Simulation summary

| Formula | Symmetry | System | Method | Result |
|---|---|---|---|---|
| Ca9Sn3O2 | P4/mmm | - | r2SCAN+rVV10 | mass per unit volume 3.62 g/cm^3; formation energy with respect to competing phases 19 meV per atom; cohesive energy (E_coh) 4.04 eV per atom |
| PtRh3 | No. 139 | (213) slab | r2SCAN meta-GGA | surface energy per unit area 2.40 J/m^2 |